| Formula | Space group | System | Method | Remark | Result |
|---|---|---|---|---|---|
| ordered Cd0.6Hg0.4Se | #160 | (10-10) in-plane biaxial strain of +1%, no out-of-plane cell relaxation | DFT (PBEsol) | without LO-TO splitting | highest-frequency Γ mode without LO–TO splitting 183 cm-1 |
| ScPt2Ga | P63/mmc | - | PET-OMat-S (machine-learned potential) | - | compression modulus 145 GPa |
| ordered ZnSnAs1.5Sb0.5 | #5 | - | HISS | - | computed bandgap energy 0.86 eV |
| YRu2Zn2C | P4/mmm | - | SevenNet-0 (machine-learned potential) | - | elastic constant C44 25.15 GPa; polycrystalline Poisson's ratio ν (Hill average) 0.362; aggregate compressional wave velocity V_P 5.106 km/s; speed of sound (shear waves, polycrystal) 2.373 km/s; Debye temperature Θ_D from the average sound velocity 321.1 K |
| SrLa2HfO6 | #146 | - | MACE-MPA-0 (machine-learned potential) | - | compression modulus 107 GPa |
| SrPtZnAl2 | I4mm | - | DFT (PBEsol) | - | elastic constant C33 116.8 GPa; elastic constant C44 42.77 GPa; polycrystalline Poisson's ratio ν (Hill average) 0.316; aggregate compressional wave velocity V_P 4.199 km/s; speed of sound (shear waves, polycrystal) 2.180 km/s; Debye temperature Θ_D from the average sound velocity 268.1 K |
| ordered Cd0.5Hg0.5C2N2Se1.5S0.5 | #1 | - | DFT (PBEsol) | - | ΔE_f 0.28 eV/atom |
| In2Al5As4P3 | R3m | +1% biaxial strain in the (0001) plane | DFT (r2SCAN) | without LO-TO splitting | highest-frequency Γ mode without LO–TO splitting 446 cm-1 |